Calculated properties

* CuZnSiB3S8 [P-4]: r2SCAN crystal density 3.21 g/cc, energy relative to the most stable decomposition products 35 meV/atom, cohesion energy 4.31 eV per atom